Computed values

Q: What does PBEsol give for Sc$_4$Pt$_3$Zn [P4/mmm] (ε$_{biax}$ = +1.6% in the (001) plane)?
A: The DOS within ~0.2 eV of E$_F$ is 0.575 states/eV per atom and the mean biaxial stress (tension positive) is 2.587 GPa.

Task: estimate the r²SCAN result for Ti$_3$Mo$_4$ [I4/mmm] (same cell size and shape as V$_3$Mo$_4$).
Answer: DOS within ~0.2 eV of E$_F$ 1.210 states/eV per atom

Task: estimate the PBEsol result for In$_3$GaTe$_3$Se [Cm].
Answer: DOS within ~0.2 eV of E$_F$ 0.420 states/eV per atom

Task: estimate the PBEsol result for TiCu2Al [Fm-3m].
Answer: DOS within ~0.2 eV of E$_F$ 0.431 states/eV per atom, average Fermi velocity 4.873 10⁵ m/s, G$_{VRH}$ 64.21 GPa, Young's modulus E in the Hill approximation 168.3 GPa, stiffness matrix element C11 186.4 GPa and stiffness matrix element C12 129.3 GPa